Simulation summary

| Compound | System | Method | Remark | Relative activation energy for vacancy hopping vs Mo (barrier difference less binding) [eV] |
|---|---|---|---|---|
| Sb_Mo substitutional defect in amorphous Mo2C | site average | RPBE on r²SCAN geometries | not checked against measurements; a learned potential made the glass; some hops differ from the host atom's; only 2 sites gave a value; sites were chosen for an easy hop of the host's atom | -0.75 |